First-principles data

## NaCuIn2Te4 [I-42m]
r2SCAN+rVV10 results
formation energy from the elements: -0.48 eV per atom